Computed values

hexagonal BaTiS3 (P63/mmc), conduction-band electrons
functional: r2SCAN + spin-orbit coupling
remark: The undoped crystal's own electrons and holes change the coefficient by 10 μV/K or more up to 10²⁰ per cm³ at 300 K, up to 10²⁰ at 600 K and up to 10²⁰ at 900 K, and the second set's often at heavier doping and lower temperature too. Those values hang on the overlap, and on giving electrons and holes the same relaxation time. r2SCAN can close a real gap. HSE06 gives these bands a gap of 0.17 eV
Seebeck coefficient at 600 K and a carrier concentration of 1e+18 cm⁻³: -13 uV/K
Seebeck coefficient at 600 K and a carrier concentration of 1e+19 cm⁻³: -20 uV/K
Seebeck coefficient at 600 K and a carrier concentration of 1e+20 cm⁻³: -74 uV/K
Seebeck coefficient at 600 K and a carrier concentration of 1e+21 cm⁻³: -62 uV/K

ZnSnAs2 (R3m), conduction-band electrons
functional: HSE06 + spin-orbit coupling
Seebeck coefficient at 600 K and a carrier concentration of 1e+18 cm⁻³: -63 uV/K
Seebeck coefficient at 600 K and a carrier concentration of 1e+19 cm⁻³: -125 uV/K
Seebeck coefficient at 600 K and a carrier concentration of 1e+20 cm⁻³: -120 uV/K